{"compound": "CaSiGe", "space_group": "R3m", "system": "(11-20) surface, 7.8 Å film", "method": "GGA-PBEsol", "surface formation energy [J m⁻²]": 1.0}
{"compound": "Sn3Ge2Pb", "space_group": "Imm2", "system": "(010) facet, 13.4 Å film", "method": "GGA-PBEsol", "surface formation energy [J m⁻²]": 0.7}
{"compound": "ScAlN2", "space_group": "P4/mmm", "system": "(110) facet, 8.7 Å film", "method": "GGA-PBEsol", "remark": "doubtful: it includes the strain energy of another functional's geometry", "surface formation energy [J m⁻²]": 1.2}
{"compound": "hexagonal close-packed Ru", "system": "(0001) facet, 4.3 Å film", "method": "GGA-PBE", "surface formation energy [J m⁻²]": 2.5}
{"compound": "PtSeTe", "space_group": "P3m1", "system": "(11-20) facet, 9.8 Å film", "method": "GGA-PBEsol", "surface formation energy [J m⁻²]": 1.0}
{"compound": "monoclinic Ba2BiTaO6", "system": "(010) facet, 12.1 Å film", "method": "GGA-PBEsol", "surface formation energy [J m⁻²]": 0.7}
{"compound": "MgZnO2", "space_group": "P-6m2", "system": "(11-20) facet, 3.5 Å film", "method": "DFT-LDA", "remark": "doubtful: it includes the strain energy of another functional's geometry", "surface formation energy [J m⁻²]": 1.5}
{"compound": "Cs2O", "space_group": "R-3m", "system": "(11-20) surface, 10.7 Å film", "method": "revPBE", "remark": "doubtful: it includes the strain energy of another functional's geometry", "surface formation energy [J m⁻²]": 0.1}
{"compound": "Sr2MgB2O6", "space_group": "C2/m", "system": "(100) facet, 8.0 Å film", "method": "GGA-PBE", "surface formation energy [J m⁻²]": 0.8}
{"compound": "TaNbAl6", "space_group": "C2/m", "system": "(010) facet, 7.7 Å film", "method": "PET-OMat-S (machine-learned potential)", "surface formation energy [J m⁻²]": 1.9}
{"compound": "cubic HgTe", "space_group": "F-43m", "system": "(110) facet, 4.7 Å film", "method": "SCAN", "remark": "doubtful: it includes the strain energy of another functional's geometry", "surface formation energy [J m⁻²]": 0.1}
{"compound": "Co2AgCu4", "space_group": "C2/m", "system": "(100) facet, 5.3 Å film", "method": "PET-OMat-S (machine-learned potential)", "surface formation energy [J m⁻²]": 1.8}